Simulation summary

oxygen vacancy near the a-SiO2/a-InGaZnO4 interface, 6.4 Å into the amorphous InGaZnO4 from interface 1, at a site bonded to 1 Ga + 1 In + 1 Zn | HSE06 (remark: one site in one model; one charge is only metastable; the glass itself may hold the carrier; a nearby site is lower; a lower state of another sort isn't counted; a lower structure may be missing; this method missed its lab check; includes rebonding) | ε_vert(+1→+2) − E_VBM(a-InGaZnO4) 1.24 eV | reorganisation energy released in charge state +2 after vertical charge transition from +1 1.86 eV | mass-weighted distortion ΔQ (+2/+1) 15.5 amu^½ Å
oxygen vacancy near the a-Al2O3/a-InGaZnO4 interface, 6.4 Å into the amorphous InGaZnO4 from interface 1, at a site bonded to 2 In + 2 Zn | HSE06 (remark: one site in one model; one charge is only metastable; the glass itself may hold the carrier; the defect moves or rebonds away from this site; not converged with the cell's size; a lower structure may be missing; this method missed its lab check; includes rebonding) | ε_vert(+1→+2) − E_VBM(a-InGaZnO4) 1.85 eV | mass-weighted distortion ΔQ (+2/+1) 16.7 amu^½ Å